TlAgBaCl6 [P312, trigonal] by HSE → theoretical E_g^dir 2.56 eV, theoretical band gap with SOC 2.40 eV, theoretical min. direct gap (incl. SOC) 2.55 eV
MgZnCoF6 [P-31c] by HSE → theoretical E_g^dir 5.26 eV
Fe2(TeO3)3 [Pnma, orthorhombic] by HSE → theoretical E_g^dir 3.32 eV, theoretical band gap with SOC 3.15 eV
CsS2IO8 [C2/m, monoclinic] by HSE → theoretical E_g^dir 4.29 eV, theoretical band gap with SOC 4.05 eV, theoretical min. direct gap (incl. SOC) 4.29 eV